| Formula | Symmetry | Method | V/N [Å³ per atom] |
|---|---|---|---|
| Mn2CoSn | F-43m | PET-OMat-S (machine-learned potential) | 13.8 |